Simulation summary

Formula  Case  Functional  Remark  Initial-state O 1s binding-energy shift (relative to its element's mean in the defect-free film) [eV]  Initial-state O 1s binding-energy shift (relative to the same atom without the defect) [eV]
amorphous Ga2O3 (a-Ga2O3)  O atom (bonded to 3 Ga; 2.59 Å from the defect) at an O vacancy holding two H (charge +2; as one H on metal and a hydroxyl; the missing O was bonded to 3 Ga; nearest metals Ga at 1.9 Å, Ga at 2.3 Å, Ga at 2.5 Å, Ga at 2.7 Å and Ga at 2.9 Å)  DFT (r2SCAN)  not checked against measurements; a learned potential made the glass; without the cell's charged background, about 0.2 eV higher per unit of positive charge; with the core hole its sign may differ  0.80  0.50
amorphous Ga-Zn oxide (Ga:Zn = 1:1)  O atom (bonded to 1 Ga and 2 Zn; to 1 Ga and 3 Zn without the defect; 1.78 Å from the defect) at interstitial H (charge -1; as a hydroxyl; nearest metals Zn at 2.4 Å, Ga at 2.5 Å, Ga at 2.6 Å, Zn at 2.6 Å and Ga at 2.9 Å)  DFT (r2SCAN)  not checked against measurements; a learned potential made the glass; metals trap two of the electrons; without the cell's charged background, about 0.2 eV higher per unit of positive charge; with the core hole its sign may differ  -0.20  -0.21
non-crystalline Ga-Zn oxide of metal composition Ga:Zn = 1:5  O atom (bonded to 1 Ga and 3 Zn; 3.53 Å from the defect) at interstitial H (charge +1; as a hydroxyl; nearest metals Zn at 2.3 Å, Zn at 2.3 Å, Zn at 2.5 Å, Zn at 2.6 Å and Zn at 2.6 Å)  DFT (r2SCAN)  not checked against measurements; a learned potential made the glass; without the cell's charged background, about 0.2 eV higher per unit of positive charge; with the core hole its sign may differ  0.81  0.00
a-In–Ga–Zn–O with cation ratio In:Ga:Zn = 2:1:3  O atom (bonded to 1 In and 3 Zn; 2.55 Å from the defect) at interstitial H (charge -1; as a hydroxyl; nearest metals Zn at 2.1 Å, Zn at 2.3 Å, Zn at 2.4 Å, In at 2.5 Å and In at 2.7 Å)  DFT (r2SCAN)  not checked against measurements; a learned potential made the glass; the structure isn't a minimum in HSE06; metals trap two of the electrons, and in HSE06 such forms are almost never as stable as charge +1; includes a lasting rearrangement of the glass; without the cell's charged background, about 0.2 eV higher per unit of positive charge; with the core hole its sign may differ  -0.01  -0.07
non-crystalline In-Zn oxide of metal composition In:Zn = 5:1  O atom (bonded to 2 In and 2 Zn; 3.59 Å from the defect) at an O vacancy (charge +2; the missing O was bonded to 3 In and 1 Zn; nearest metals In at 2.2 Å, In at 2.3 Å, Zn at 2.7 Å, In at 2.7 Å and In at 3.4 Å)  DFT (r2SCAN)  not checked against measurements; a learned potential made the glass; without the cell's charged background, about 0.2 eV higher per unit of positive charge; with the core hole its sign may differ  0.53  -0.07
non-crystalline In-Ga oxide of metal composition In:Ga = 1:5  O atom (bonded to 1 In and 2 Ga; 2.64 Å from the defect) at an O vacancy holding one H (charge +1; as H on metal; the missing O was bonded to 1 In and 2 Ga; nearest metals Ga at 1.7 Å, In at 2.1 Å, Ga at 2.3 Å, Ga at 3.2 Å and Ga at 3.4 Å)  DFT (r2SCAN)  not checked against measurements; a learned potential made the glass; without the cell's charged background, about 0.2 eV higher per unit of positive charge; with the core hole its sign may differ  0.64  0.10
non-crystalline Ga-Zn oxide of metal composition Ga:Zn = 1:2  O atom (bonded to 1 Ga and 2 Zn; 3.41 Å from the defect) at an O vacancy holding one H (charge +1; as H on metal; the missing O was bonded to 1 Ga and 3 Zn; nearest metals Ga at 1.7 Å, Zn at 2.2 Å, Zn at 2.3 Å, Zn at 2.6 Å and Zn at 3.4 Å)  DFT (r2SCAN)  not checked against measurements; a learned potential made the glass; without the cell's charged background, about 0.2 eV higher per unit of positive charge; with the core hole its sign may differ  0.22  0.30
a-In–Ga–Zn–O with cation ratio In:Ga:Zn = 1:3:6  O atom (bonded to 2 Ga and 1 Zn; 3.48 Å from the defect) at an O vacancy holding one H (charge +1; as H on metal; the missing O was bonded to 1 Ga and 3 Zn; nearest metals Zn at 1.7 Å, Zn at 2.1 Å, Ga at 2.7 Å, Zn at 2.7 Å and Ga at 3.5 Å)  DFT (r2SCAN)  not checked against measurements; a learned potential made the glass; without the cell's charged background, about 0.2 eV higher per unit of positive charge; with the core hole its sign may differ  -0.22  -0.06
non-crystalline In-Ga oxide of metal composition In:Ga = 1:1  O atom (bonded to 1 In and 2 Ga; 2.96 Å from the defect) at an O vacancy holding one H (charge +1; as H on metal; the missing O was bonded to 1 In and 2 Ga; nearest metals Ga at 1.9 Å, In at 2.3 Å, Ga at 2.8 Å, In at 3.5 Å and In at 3.6 Å)  DFT (r2SCAN)  not checked against measurements; a learned potential made the glass; without the cell's charged background, about 0.2 eV higher per unit of positive charge; with the core hole its sign may differ  -0.52  -0.04
non-crystalline In-Ga oxide of metal composition In:Ga = 3:1  O atom (bonded to 3 In; 3.06 Å from the defect) at an O vacancy holding one H (charge +1; as H on metal; the missing O was bonded to 3 In and 1 Ga; nearest metals In at 2.1 Å, Ga at 2.2 Å, In at 2.2 Å, In at 2.5 Å and In at 3.4 Å)  DFT (r2SCAN)  not checked against measurements; a learned potential made the glass; without the cell's charged background, about 0.2 eV higher per unit of positive charge; with the core hole its sign may differ  -0.52  0.21
amorphous In2O3 (a-In2O3)  O atom (bonded to 3 In; 3.48 Å from the defect) at an O vacancy holding two H (charge 0; as two H on metals; the missing O was bonded to 3 In; nearest metals In at 2.2 Å, In at 2.3 Å, In at 2.4 Å, In at 3.2 Å and In at 3.2 Å)  DFT (r2SCAN)  not checked against measurements; a learned potential made the glass; with the core hole its sign may differ  -0.41  -0.05
a-In–Ga–Zn–O with cation ratio In:Ga:Zn = 2:1:1  O atom (bonded to 3 In and 1 Ga; 3.83 Å from the defect) at an O vacancy with one H 2.9 Å away (charge -1; as H on metal; the missing O was bonded to 2 In, 1 Ga and 1 Zn; the metals nearest to the vacant site are Ga at 1.6 Å, In at 1.9 Å, Zn at 2.3 Å, In at 2.3 Å and Zn at 3.0 Å)  DFT (r2SCAN)  not checked against measurements; a learned potential made the glass; it may ionize in a larger cell; metals trap two of the electrons, and in HSE06 such forms are almost never as stable as charge +1; without the cell's charged background, about 0.2 eV higher per unit of positive charge; with the core hole its sign may differ  0.40  -0.06
non-crystalline In-Zn oxide of metal composition In:Zn = 1:5  O atom (bonded to 2 In and 3 Zn; 3.89 Å from the defect) at interstitial H (charge +1; as a hydroxyl; nearest metals Zn at 2.3 Å, Zn at 2.4 Å, Zn at 2.5 Å, Zn at 2.6 Å and Zn at 3.1 Å)  DFT (r2SCAN)  not checked against measurements; a learned potential made the glass; without the cell's charged background, about 0.2 eV higher per unit of positive charge; with the core hole its sign may differ  0.07  0.03
a-In–Ga–Zn–O with cation ratio In:Ga:Zn = 1:1:4  O atom (bonded to 2 In and 2 Zn; 3.45 Å from the defect) at an O vacancy (charge +2; the missing O was bonded to 2 In and 2 Zn; nearest metals Zn at 2.2 Å, Zn at 2.2 Å, Ga at 2.7 Å, In at 2.8 Å and In at 2.9 Å)  DFT (r2SCAN)  not checked against measurements; a learned potential made the glass; without the cell's charged background, about 0.2 eV higher per unit of positive charge; with the core hole its sign may differ  0.28  0.16
a-In–Ga–Zn–O with cation ratio In:Ga:Zn = 3:1:1  O atom (bonded to 3 In; 1.60 Å from the defect) at interstitial H (charge -1; as a hydroxyl; nearest metals Zn at 2.3 Å, In at 2.4 Å, In at 2.5 Å, In at 3.0 Å and In at 3.2 Å)  DFT (r2SCAN)  not checked against measurements; a learned potential made the glass; it may ionize in a larger cell; metals trap two of the electrons, and in HSE06 such forms are almost never as stable as charge +1; without the cell's charged background, about 0.2 eV higher per unit of positive charge; with the core hole its sign may differ  -0.16  0.01
non-crystalline Ga-Zn oxide of metal composition Ga:Zn = 2:1  O atom (bonded to 2 Ga and 2 Zn; 3.01 Å from the defect) at an O vacancy (charge 0; the missing O was bonded to 2 Ga and 1 Zn; nearest metals Ga at 1.5 Å, Ga at 1.6 Å, Zn at 1.6 Å, Zn at 3.7 Å and Ga at 3.8 Å)  DFT (r2SCAN)  not checked against measurements; a learned potential made the glass; with the core hole its sign may differ  0.36  0.03
non-crystalline In-Zn oxide of metal composition In:Zn = 2:1  O atom (bonded to 3 In and 1 Zn; 3.73 Å from the defect) at interstitial H (charge -1; as a hydroxyl; nearest metals In at 2.5 Å, Zn at 2.5 Å, In at 2.6 Å, In at 2.7 Å and In at 3.0 Å)  DFT (r2SCAN)  not checked against measurements; a learned potential made the glass; it may ionize in a larger cell; metals trap two of the electrons, and in HSE06 such forms are almost never as stable as charge +1; without the cell's charged background, about 0.2 eV higher per unit of positive charge; with the core hole its sign may differ  0.24  -0.01
non-crystalline In-Zn oxide of metal composition In:Zn = 1:3  O atom (bonded to 2 In and 2 Zn; 3.82 Å from the defect) at an O vacancy (charge +2; the missing O was bonded to 1 In and 3 Zn; nearest metals Zn at 2.3 Å, In at 2.3 Å, Zn at 2.6 Å, Zn at 2.7 Å and Zn at 2.7 Å)  DFT (r2SCAN)  not checked against measurements; a learned potential made the glass; without the cell's charged background, about 0.2 eV higher per unit of positive charge; with the core hole its sign may differ  -0.13  0.09
non-crystalline In-Ga oxide of metal composition In:Ga = 2:1  O atom (bonded to 2 In and 1 Ga; 2.80 Å from the defect) at an O vacancy holding two H (charge 0; as two H on metals; the missing O was bonded to 2 In and 1 Ga; nearest metals Ga at 1.9 Å, In at 2.0 Å, In at 2.1 Å, In at 3.4 Å and In at 3.8 Å)  DFT (r2SCAN)  not checked against measurements; a learned potential made the glass; the structure isn't a minimum in HSE06; includes a lasting rearrangement of the glass; with the core hole its sign may differ  -0.36  -0.10
a-In–Ga–Zn–O with cation ratio In:Ga:Zn = 1:1:2  O atom (bonded to 1 In and 2 Zn; 2.71 Å from the defect) at an O vacancy (charge +2; the missing O was bonded to 1 Ga and 3 Zn; nearest metals Zn at 1.7 Å, Zn at 2.4 Å, Ga at 2.4 Å, Zn at 3.0 Å and Ga at 3.3 Å)  DFT (r2SCAN)  not checked against measurements; a learned potential made the glass; includes a lasting rearrangement of the glass; without the cell's charged background, about 0.2 eV higher per unit of positive charge; with the core hole its sign may differ  -0.85  0.05
amorphous InGaZnO4 (a-InGaZnO4)  O atom (bonded to 1 In, 1 Ga and 1 Zn; 3.49 Å from the defect) at an O vacancy holding one H (charge -1; as H on metal; the missing O was bonded to 1 In, 2 Ga and 1 Zn; nearest metals Ga at 1.5 Å, Zn at 1.7 Å, In at 2.4 Å, Ga at 2.5 Å and Ga at 2.9 Å)  DFT (r2SCAN)  not checked against measurements; a learned potential made the glass; it may ionize in a larger cell; metals trap two of the electrons, and in HSE06 such forms are almost never as stable as charge +1; without the cell's charged background, about 0.2 eV higher per unit of positive charge; with the core hole its sign may differ  -0.38  -0.17
a-In–Ga–Zn–O with cation ratio In:Ga:Zn = 3:2:1  O atom (bonded to 2 In, 1 Ga and 1 Zn; to 1 In, 1 Ga and 1 Zn without the defect; 3.86 Å from the defect) at an O vacancy (charge +2; the missing O was bonded to 1 In, 1 Ga and 1 Zn; nearest metals In at 2.2 Å, Ga at 2.5 Å, Zn at 2.7 Å, Zn at 2.7 Å and In at 3.5 Å)  DFT (r2SCAN)  not checked against measurements; a learned potential made the glass; without the cell's charged background, about 0.2 eV higher per unit of positive charge; with the core hole its sign may differ  -0.04  0.11
a-In–Ga–Zn–O with cation ratio In:Ga:Zn = 4:2:3  O atom (neighbours Ga at 1.90 Å (which has 4 O), Zn at 2.06 Å (4 O), In at 2.10 Å (4 O), In at 2.29 Å (5 O); 2.2 Å from the defect) at an O vacancy (charge +2; the missing O was bonded to 2 In, 1 Ga and 1 Zn; nearest metals In at 2.1 Å, Zn at 2.3 Å, Ga at 2.5 Å, In at 2.7 Å and In at 3.4 Å)  DFT (r2SCAN)  not checked against measurements; a learned potential made the glass; without the cell's charged background, about 0.2 eV higher per unit of positive charge; with the core hole its sign may differ  0.92  0.73
a-In–Ga–Zn–O with cation ratio In:Ga:Zn = 1:3:2  O atom (bonded to 2 Ga and 1 Zn; 3.50 Å from the defect) at interstitial H (charge -1; as H on metal; nearest metals In at 1.8 Å, In at 2.3 Å, Ga at 2.4 Å, Ga at 2.7 Å and Ga at 3.1 Å)  DFT (r2SCAN)  not checked against measurements; a learned potential made the glass; usually not the lowest form at this charge; includes a lasting rearrangement of the glass; without the cell's charged background, about 0.2 eV higher per unit of positive charge; with the core hole its sign may differ  -0.10  0.05